formula & space group & system & functional & remark & result \\
\hline
silicon dioxide & P2$_1$/c, No. 14 & (100) biaxial strain, ε$_∥$ = +1.5%, ε$_⊥$ = 0 & non-SCC DFTB (tight binding) & - & E$_{strain}$ 0.836 meV per atom; average in-plane stress (tensile positive) 0.835 GPa \\
BaAsF & Cmcm, No. 63 & (001)-plane biaxial strain: -1% & DFT-HSE06 & - & E$_{strain}$ 1.480 meV per atom; average in-plane stress (tensile positive) -1.058 GPa \\
BSi$_2$As & I$\bar{4}$2d, No. 122 & (100)-plane biaxial strain: +1% & Hartree-Fock & - & E$_{strain}$ 2.783 meV per atom; average in-plane stress (tensile positive) 2.616 GPa \\
Cs2AuAs & Cmcm & +1.5% biaxial strain in the (001) plane, other dimensions held & AM05 & - & E$_{strain}$ 1.849 meV per atom; average in-plane stress (tensile positive) 0.559 GPa \\
Cs$_2$Al$_2$P$_2$S & C2/m, No. 12 & (001)-plane biaxial strain: -1% & PBEsol+D3(BJ) & - & E$_{strain}$ 1.505 meV per atom; average in-plane stress (tensile positive) -0.920 GPa \\
Sn$_5$S$_2$Se$_2$Te & R3m, No. 160 & (10$\bar{1}$0)-plane biaxial strain: -1.2% & HSE03 & doubtful: the cell's symmetry or starting geometry may have kept it from a lower structure & E$_{strain}$ 4.412 meV per atom; average in-plane stress (tensile positive) -0.080 GPa \\
epsilon1-Cu3Ge & Pmmn & +2% biaxial strain in the (010) plane & DFT-PBEsol & doubtful & E$_{strain}$ 5.287 meV per atom \\
LiTlCl$_2$ & Cmcm, No. 63 & (010)-plane biaxial strain: -3% & DFT-PBEsol & - & E$_{strain}$ 3.854 meV per atom; average in-plane stress (tensile positive) -0.858 GPa \\